Calculated properties

formula	space group	case	functional	remark	electron affinity [eV]
(10-10)-oriented GaNiF6 surface	R-3	film thickness 7.1 Å	r2SCAN	-	8.94
marrite (PbAgAsS3)	-	(001) face, film thickness 10.9 Å	TASK	-	3.02
(110)-oriented ULi4O5 surface	I4/m	film thickness 14.2 Å	TASK	-	2.89
(001)-oriented HgRb2GeSe4 surface	I-42m	film thickness 6.9 Å	r2SCAN	-	5.12
Zn2SiO4	I-42m	(101) surface, 4.0 Å film	SCAN	-	3.94
(110)-oriented Al2AsBi surface	I-42d	film thickness 4.3 Å	HSE12+SOC	-	3.28
(110)-oriented AuLa3S6 surface	P-1	film thickness 14.2 Å	EV93	doubtful: the cells may differ in a second way, such as a distortion that only some of them made, so their differences needn't come from the stated change	4.26
(110)-oriented CrNaK2H6 surface	Fm-3m	film thickness 8.5 Å	PBEsol	-	2.58